At the DFT (r2SCAN) level, Mg in fcc Cu at the Σ = 11 symmetric tilt boundary, GB plane (113), rotation axis [1-10] (Cu substitutional site, 1.2 Å off the boundary plane, 1 solute/0.85 nm²) (remark: this method missed its lab check) shows a segregation energy relative to a substitutional site in bulk Cu (negative = favorable segregation) of -0.11 eV.

According to r2SCAN molecular dynamics, one impact of a neutral 50 eV Ar atom on Si(100)-(2×1):F with one F per dimer Si atom (incident along the normal, on a line that passes 1.31 Å from Si 2.5 Å below the top and 0.63 Å from Si 3.9 Å below the top, slab at 0 K, depths below the host's highest atom, negative above it) (remark: one trajectory, not a mean) has a change in potential energy ΔU at t = 26.2 fs of 2.10 eV, a change in potential energy ΔU at t = 30.5 fs of 4.73 eV, a change in potential energy ΔU at t = 48 fs of 23.49 eV, a change in potential energy ΔU at t = 56 fs of 15.84 eV, a change in potential energy ΔU at t = 221 fs of 19.73 eV and a change in potential energy ΔU at t = 326 fs of 15.48 eV.

At the DFT-PBEsol level, the band of the Si-Si stretch of SiH3 bonded to Si (mixed with the motion of the slab's own bonds; one mode per cell) at the reacting site after the step SiH4(g) → SiH3* + H* (at the two atoms of one dimer (bare Si and bare Si)) on clean Si0.25Ge0.75(001)-2×1 (2.5 nm² cell) (remark: not checked against measurements; the product may have lower forms) shows an infrared intensity per cell for polarization perpendicular to the surface of 0.4 km/mol.

At the r2SCAN on r2SCAN+rVV10 geometries level, an O atom (in C7H6O; bonded to C, and to Si of the surface) of reacted benzaldehyde (turned into C8H9O (with CH3 from the slab, on Si)) on silylated SiO2 (α-cristobalite, (101) face) with 2.4 –OSi(CH₃)₃ and 2.4 residual OH per nm² (adsorbate coverage of 0.61 per nm²) (remark: one of several forms of this termination; other products may be lower) shows a Bader effective charge of oxygen in the ground state of -1.40 e, an O Bader charge (core-hole state, incl. hole charge) of -0.80 e and a screening electrons gained by the adsorbate with the core hole (Bader count, which overstates charge transfer) of 0.33.

According to optB88-vdW//rev-vdW-DF2, Co(C2H5)Cl* + H* -> CoCl* + C2H6* on Al/Co-terminated CoAl (110) (remark: the same calculation in rev-vdW-DF2 missed its lab check; the program warned about an electronic state; only an estimate, as no saddle converged) has an ETS − EIS, with the reactants adsorbed separately as the initial state of 0.38 eV.

According to ωB97M-V//PBE0-D3(BJ), the gas-phase reaction InH2(OH) → InH + H2O (remark: not checked against measurements) has a ΔH_rxn at 298 K of 43.5 kJ mol⁻¹, a ΔrG (298 K, 1 bar) of 8 kJ mol⁻¹, a ΔrG (500 K, 1 bar) of -16 kJ mol⁻¹ and a ΔrG (700 K, 1 bar) of -39 kJ mol⁻¹.

According to r2SCAN+rVV10, the reaction SiH2CH3* + H* → SiH2* + CH4(g) (elimination from an adsorbed fragment; the group's CH3 leaves with the other site's H) at the two atoms of one dimer (Ge-SiH2CH3 and Ge-H) on Si(001)-(2×1) with all other surface sites capped by H (A = 2.36 nm² per surface cell) (remark: not checked against measurements; the path's product lies well above the lowest) has a ΔE to the non-interacting products (reaction energy) of 1.83 eV, a reaction energy with products still adsorbed of 1.72 eV and an energy needed to release the adsorbed product into the gas phase of 0.11 eV.

According to HSE06 on r2SCAN geometries, an In atom (neighbours O at 2.08, 2.12, 2.12, 2.18 and 2.26 Å; nearest metal In at 3.17 Å; 6.64 Å from the defect) at an O vacancy holding one H (charge 0; as H on metal; the missing O was bonded to 3 In and 1 Ga; nearest metals In at 1.8 Å, In at 2.4 Å, Ga at 2.5 Å, In at 3.5 Å and In at 3.6 Å) in non-crystalline In–Ga–Zn oxide with [In]:[Ga]:[Zn] = 2:1:1 (remark: not checked against measurements; a learned potential made the glass; this method's Ga and In couplings were 30 to 70% too small in two measured radicals; the isotropic part lacks core polarization; this form is never the stable one in HSE06) has a ¹¹⁵In Fermi contact hyperfine coupling of 101 MHz, a smallest-magnitude eigenvalue of the In-115 hyperfine matrix of 98.0 MHz, a ¹¹⁵In hyperfine interaction along the principal axis of second-strongest coupling of 98.0 MHz and a largest-magnitude eigenvalue of the In-115 hyperfine matrix of 106 MHz.

According to rev-vdW-DF2, the reaction Ru(chd)(CO)3* → Ru(CO)3* + chd* on Ru(0001) precovered with 5.0 O per nm² (1.59 nm² cell, chd: 1,3-cyclohexadiene) (remark: this method missed its lab check on clean surfaces' barriers; the path may rise further; only an estimate, as no saddle converged) has an activation energy (Ea) relative to the adsorbed reactant state of 2.96 eV.

According to optB88-vdW on rev-vdW-DF2 geometries, an ordered monolayer of the thiol C18H38S (R-SH → RS* + ½ H2, R = octadecyl) on Au(111) (clean surface) (Γ = 4.58 molecules nm⁻², 1/cell) (remark: not checked against measurements; noisy by about 0.05 eV; without the herringbone reconstruction) has a substrate work function before coating of 5.48 eV.

At the DFT (r2SCAN) level, an O atom (bonded to 1 In, 1 Ga and 2 Zn; to 1 Ga and 2 Zn without the defect; 1.94 Å from the defect) at an O vacancy (charge +2; the missing O was bonded to 2 In and 1 Zn; nearest metals Zn at 2.0 Å, In at 2.1 Å, In at 2.3 Å, Zn at 2.7 Å and Zn at 3.1 Å) in amorphous InGaZnO4 (a-InGaZnO4) (remark: such values missed their lab check; a learned potential made the glass) shows a C_Q(¹⁷O) of -2.23 MHz and an asymmetry parameter η of the electric field gradient tensor of 0.28.

At the DFT (r2SCAN) level, Gd-doped antipolar orthorhombic Pbca Hf0.5Zr0.5O2 with 6.25% Gd on the cation sites and 1.56% charge-compensating O vacancies on the O sites (εxx = εyy = -1% referred to the polar phase's (001) plane, this phase's own lowest-energy orientation, one SQS realization, Hf15Zr15Gd2O63) (remark: not checked against measurements) shows a smallest pseudocubic lattice constant of 5.020 Å, an intermediate pseudocubic lattice parameter of 5.134 Å and a largest of the three pseudocubic cell lengths of 5.231 Å.

According to r2SCAN+rVV10//rev-vdW-DF2, N2H4 adsorbed on Ir(111) (remark: the same calculation in rev-vdW-DF2 missed its lab check) has an adsorption energy E_ads (negative = bound) of -1.99 eV and a formation energy relative to NH3(g) and H2(g) of 0.06 eV.

According to RPBE//rev-vdW-DF2, the elementary step SiHI2* → SiI2* + H* over the silicon-terminated (021) facet of C49-phase TiSi2 (axis convention a < c < b) (remark: not checked against measurements; the surface itself rearranges; an adsorbate has partly split) has a ΔE_rxn (species adsorbed separately) of -0.46 eV.

At the LAK on r2SCAN geometries level, SiGe:In (F-43m, N_In = 3.7×10²⁰ cm⁻³, 1.56% of Ge sites) (ordered alloy supercell, periodic charge-neutral doping, pristine r2SCAN lattice constants, SOC not included) (remark: not checked against measurements) shows an energy of the VBM above the Fermi level for the undoped host at the same hole concentration, assuming rigid bands of 0.187 eV and a Fermi-level density of states N(EF) for the same number of holes in rigid host bands of 3.1e+21 per eV per cm³.

At the DFT (r2SCAN) level, an O atom (bonded to 1 In and 3 Zn; 3.35 Å from the defect) at interstitial H (charge -1; as a hydroxyl; nearest metals Zn at 2.3 Å, Zn at 2.3 Å, Zn at 2.4 Å, Zn at 2.5 Å and Zn at 2.7 Å) in amorphous In-Zn oxide (In:Zn = 1:3) (remark: not checked against measurements; a learned potential made the glass; it may ionize in a larger cell; metals trap two of the electrons, and in HSE06 such forms are almost never as stable as charge +1; includes a lasting rearrangement of the glass; without the cell's charged background, about 0.2 eV higher per unit of positive charge; with the core hole its sign may differ) shows an initial-state contribution to the O 1s binding energy shift from the average over O atoms in the defect-free film of -0.21 eV and an initial-state oxygen 1s core-electron binding energy minus that of the same atom without the defect of 0.03 eV.

According to PBEsol ΔSCF on r2SCAN+rVV10 geometries, a surface Ru atom (bonded to H, 6 Al and 4 Ru; level with the adsorbate-free surface's top heavy atom) beside reacted SiH2 (split into SiH (on Ru) and H (on Ru)) on bare RuAl(110) (coverage 1.00 per nm²) (remark: its lab check passed, but had no case like this; its calibration, in a metal, may not carry over; other products may be lower) has a BE(Ru 3d5/2) relative to the Fermi edge with single-line experimental calibration of 278.61 eV.

At the r2SCAN+rVV10 level, B substituting for Al at the 180° domain wall on (10-10) in wurtzite AlN (IDB* zigzag wall, q = 0, 185 Å² of wall per defect, wall kept planar as it moves) (remark: not checked against measurements) shows a barrier to the wall stepping through the defect in the more favorable direction of 5.684 eV, a barrier to the wall stepping through the defect in the less favorable direction of 5.759 eV, an overall activation energy for the domain wall to cross the defect, easier direction of 6.200 eV, an overall energy barrier for the domain wall to pass the defect, harder direction of 6.200 eV and a domain-wall propagation barrier in the absence of the defect, at equal wall area of 6.034 eV.

At the rev-vdW-DF2//r2SCAN+rVV10 level, the reaction Mg (adatom) + Al (top layer) → Mg (top layer) + Al (adatom) (an adatom's exchange into the top layer) on bare AlAs(110) surface (A = 1.36 nm² per surface cell) (remark: not checked against measurements) shows a ΔrE of 0.48 eV and a reaction energy into the product at the optimal site identified of -0.20 eV.

At the r2SCAN+rVV10 level, the reaction [C6H5N]H* + MoO2Cl2 → [C6H5N]MoO2Cl* + HCl at a full inhibitor layer of aniline (bound by aniline + OH* → C6H6N* + H2O; 4.5 per nm²), less one molecule per cell, on amorphous Al2O3 with 7.2 OH per 100 Å² of surface (A = 1.11 nm² per cell) (remark: one patch of a glass that a learned potential made; the slab has a lower form) shows a partial charge of the reacting N atom at the transition state from Bader analysis of -1.47 e, a partial charge of the reacting H atom at the transition state from Bader analysis of 0.42 e, a partial charge of the reacting Mo atom at the transition state from Bader analysis of 2.47 e and a partial charge of the reacting Cl atom at the transition state from Bader analysis of -0.59 e.

At the HSE06 on r2SCAN geometries level, an O atom (bonded to 1 In and 3 Ga; 3.16 Å from the defect) at an O vacancy (charge 0; the missing O was bonded to 1 In and 2 Ga; nearest metals Ga at 1.6 Å, Ga at 1.7 Å, In at 2.2 Å, In at 3.3 Å and Ga at 3.5 Å) in non-crystalline In-Ga oxide of metal composition In:Ga = 1:2 (remark: such values missed their lab check; a learned potential made the glass) shows a C_Q(¹⁷O) of 2.13 MHz.

According to PBE0-D3(BJ)/SMD//B3LYP-D4, wet-chemical Si-H bond oxidation by aqueous H2O2 in a SiH(GeH3)F-H cluster representing SiGe (with 3 extra water molecules treated explicitly, 1 mol L⁻¹ etchant, oxidation via a multistep mechanism) (remark: this method missed its lab check; in ωB97M-V/SMD it lies below a neighboring minimum, so is no barrier from that side) has a Gibbs energy of activation for TS1 measured from the separated reactants (Si-O formation and H transfer, 25 °C) of 30.0 kJ mol⁻¹.

According to HSE06 ΔSCF on r2SCAN+rVV10 geometries, a surface Hf atom (bonded to 7 O; 1.8 Å below the adsorbate-free surface's top heavy atom) beside intact adsorbed HfCl4 on hydroxyl-covered monoclinic HfO2(-111) with OH densities of 2.3 nm⁻² (terminal) and 2.3 nm⁻² (bridging) (adsorbate coverage of 0.76 per nm²) (remark: its lab check passed, but had no case like this; partly dissociated, with a bond stretched by over 18%; its calibration, in a metal, may not carry over; at best metastable, as a reacted form is lower; a bond of the surface opens; less sure for a transition metal in a compound) has a binding energy Eb of the hafnium 4f7/2 level with respect to the vacuum level of the surface without adsorbates (calibrated to one measured line) of 21.30 eV.

According to RPBE, the point defect Ru(Rh) in fcc rhodium metal (remark: the same calculation in PBEsol missed its lab check) has a V_rel of -0.4 Å3, a slope of the defect formation energy versus biaxial strain in the (111) plane (tensile positive) of 8 meV/% and a formation energy change per unit tensile strain under [100] uniaxial stress of 2 meV/%.

According to ωB97M-V/SMD//B3LYP-D4 with no outer waters, the aqueous conversion of [GaCl(OH)(H2O)4]⁺ (octahedral, singlet) to [GaCl(OH)(H2O)3]⁺ (trigonal bipyramidal, singlet) (balanced by liquid water) (remark: not checked against measurements) has a standard Gibbs free energy change at 25 °C of -0.8 kJ mol⁻¹.

According to HISS, an interstitial H atom near the interface of a Si3N4 layer on Si(001) (1.5 Å into the amorphous Si3N4 from interface 1, bonded to 1 N at charge +1, bonded to 1 Si at charge -1, Fermi level at the VBM of Si, against H2 molecules) (remark: one site in one model; not checked against measurements) has a ΔEf, charge state +1 of -0.59 eV and a ΔEf, charge state -1 of 1.69 eV.

At the transition-state theory on r2SCAN+rVV10 level, dicarbonyl(methylcyclopentadienyl)(nitrosyl)molybdenum adsorbed on a full inhibitor layer of acetic acid (bound by AcOH → C2H3O* + O* + ½ H2; 3.9 per nm²), less one molecule per cell, on bare (110) face of molybdenum (1.54 nm² surface unit cell, gas-phase pressure of 10 Pa) (remark: not checked against measurements; with estimated vibrations) shows a log10 of the fractional coverage of physisorbed or chemisorbed intact molecules in equilibrium with the gas at 250 °C, not counting reactions of 0.0.

According to r2SCAN+rVV10, the reaction Cl* + H* → HCl(g) (recombinative desorption) at the two atoms of one dimer (Ge-Cl and Ge-H) on otherwise H-passivated Ge(001) 2×1 strained −3.0% in plane (A = 2.41 nm² per surface cell) has a zero-point energy correction to the activation energy of -0.07 eV and a zero-point energy correction to the reaction energy to the separated products of -0.06 eV.

At the r2SCAN-D4//ωB97X-D3(BJ) level, the gas-phase oxidative addition RhCl(PF3)2 + H2 → RhH2Cl(PF3)2 (remark: the same calculation in ωB97M-V missed its lab check on transition metals' reaction enthalpies) shows a ΔrH(298 K) of -39.7 kJ mol⁻¹.

According to dielectric-dependent range-separated hybrid r2SCAN, free-standing 2H-WSe2 monolayer with an Pt interstitial inside the layer (remark: the same atoms are lower as another defect; such values missed their lab check) has a (0/+) charge transition level above the VBM of 0.46 eV, a (0/+) charge transition level below the CBM of 2.11 eV, a position of the +1/0 defect transition level relative to E_vac of -5.30 eV, a (−/0) charge transition level above the VBM of 1.99 eV, a (−/0) charge transition level below the CBM of 0.59 eV and a position of the 0/-1 defect transition level relative to E_vac of -3.78 eV.

According to r2SCAN+rVV10, Be-doped antipolar orthorhombic Pbca HfO2 with 6.25% Be on the cation sites and 3.12% charge-compensating O vacancies on the O sites (stress-free, Hf30Be2O62 SQS supercell, one configuration) has a cell volume per cation of 32.88 Å3.

According to rev-vdW-DF2 on r2SCAN+rVV10 geometries, the reaction B-C + NH3 → B-NH2 + H-C of one molecule with one B-C bond in Si28B24N54C8H10 model of amorphous SiBCN with 8 at.% hydrogen (at one bond of length 1.72 Å chosen for a low saddle-point energy, nearest neighbours 1 N and 2 C for the attacked B and 4 B for the leaving C (at 87°, 109° and 119° relative to the bond)) (remark: the same calculation in r2SCAN+rVV10 missed its lab check on reaction energies; the glass is a bond-switching model; this glass's gap and easiest reactions may be those of defects) has a net reaction energy E_rxn (reference: molecule in vacuum and empty glass matrix, negative values favorable) of -1.08 eV.